crystal; symmetry; case; method; E_form [eV]
RhZr2Te6; P-3m1; neutral Zr vacancy, Zr-rich; r²SCAN; 4.78
211 MAX phase V₂AlC; -; neutral aluminum vacancy defect, Al-rich regime; r²SCAN; 2.99